Simulation summary

Formula & Functional & Remark & a [Å] & Lattice parameter c [Å] & measured \\
\hline
niccolite (NiAs) & DFT-PBEsol & the lattice has imaginary phonons at 295 K in one or more functionals & 3.5995 & 4.9441 & a = 3.618, c = 5.034 Å (niccolite, 298 K, X-ray diffraction) \\